MS0 predicts that lead incorporated on the titanium sublattice (Pb_Ti) (site 1 of 7) in C6N2Ti7W (No. 6) (1-in-14 replacement) (remark: doubtful: it includes the strain energy of another functional's geometry) has a substitution energy of 9.47 eV.
r2SCAN+D3(BJ)-ATM gives gallium incorporated on the zinc sublattice (Ga_Zn) in Ca-Au-Ag-Zn compound CaAu2AgZn2 (No. 164) (1-in-12 replacement) a substitution energy of -0.23 eV.
optB88-vdW gives barium incorporated on the titanium sublattice (Ba_Ti) in tetragonal O3SrTi (No. 140) (1-in-8 replacement) (remark: doubtful: it includes the strain energy of another functional's geometry) a substitution energy of 10.11 eV.
DFT (PBEsol) predicts that aluminum incorporated on the germanium sublattice (Al_Ge) in GeIn2Na2Se6 (No. 9) (1-in-4 replacement) has a substitution energy of -0.45 eV.
MACE-MPA-0 (machine-learned potential) predicts that arsenic incorporated on the aluminum sublattice (As_Al) in hafnium aluminum nitride Hf3AlN (No. 63) (1-in-6 replacement) has a substitution energy of -1.20 eV.
DFT (PBEsol) gives zinc incorporated on the germanium sublattice (Zn_Ge) (6-fold site) in titanite-type CaGe2O5 (No. 15) (1-in-8 replacement) a substitution energy of 4.63 eV.
DFT (PBEsol) gives platinum incorporated on the silver sublattice (Pt_Ag) in Y-Ag-In compound Y4AgIn (No. 123) (1-in-4 replacement) a substitution energy of -1.64 eV.
r2SCAN+D3(BJ) predicts that indium incorporated on the silicon sublattice (In_Si) (5-fold site) in Ca2GeSi3Zn4 (No. 21) (1-in-9 replacement) has a substitution energy of 0.52 eV.
HSE06 hybrid DFT predicts that selenium incorporated on the silver sublattice (Se_Ag) in silver zinc tin sulfide Ag2ZnSnS4 (No. 121) (1-in-10 replacement) (remark: doubtful: the cell isn't fully relaxed) has a substitution energy of 2.57 eV.
PET-OMAD-S (machine-learned potential) predicts that silicon incorporated on the gallium sublattice (Si_Ga) in W-Rh-Ga compound W2Rh9Ga (No. 123) (1-in-4 replacement) has a substitution energy of -0.37 eV.
DFT-LDA predicts that magnesium incorporated on the yttrium sublattice (Mg_Y) in hexagonal Si2Y (1-in-8 replacement) (remark: doubtful: it includes the strain energy of another functional's geometry) has a substitution energy of 2.65 eV.
r2SCAN meta-GGA gives cobalt incorporated on the niobium sublattice (Co_Nb) in niobium oxide Nb2O5 (No. 2) (1-in-8 replacement) a substitution energy of 9.08 eV.